Calculated properties

| Compound | Symmetry | Method | Magnetic moment [μ_B/atom] |
|---|---|---|---|
| Ti2Ni9Ir | C2/m | r²SCAN | 0.18 |
| Mn2Na2Se6Ta | No. 12 | r²SCAN | 0.00 |
| BiFeSe | No. 61 | r²SCAN | 0.00 |
| CrIr2Rh6 | No. 12 | r²SCAN | 0.00 |
| HgV2Se4 | C2/m | r2SCAN+rVV10 | 0.00 |
| AuC3Y6 | No. 11 | r²SCAN | 0.05 |
| Fe8Hf3Mo | No. 160 | r²SCAN | 1.41 |
| Br5CoKSr | No. 15 | r2SCAN+U+rVV10 | 0.00 |
| FeNb6Rh | No. 200 | r²SCAN | 0.00 |
| NaFeZr2F11 | C2/m | r2SCAN+U | 0.00 |
| Fe2NbPd | No. 123 | r²SCAN | 0.72 |
| Au4Ti3Zn2 | No. 12 | r²SCAN | 0.00 |
| Cl8KNpTl2 | No. 10 | r2SCAN+rVV10 | 0.17 |
| Ce3ClS8Si2 | No. 15 | r²SCAN | 0.00 |
| AgNiSe2 | No. 194 | r²SCAN | 0.00 |
| Am2Mn2O7Ra | No. 139 | r2SCAN+U | 0.00 |